XeF₂ on pristine cubic (bixbyite) In₂O₃(111), coverage 0.56 per nm², intact by r2SCAN+rVV10 (remark: at best metastable, as a reacted form is lower in r2SCAN+rVV10) → shortest adsorbate–surface F–In distance 2.37 Å, largest change in xenon-fluorine bond length on adsorption 0.105 Å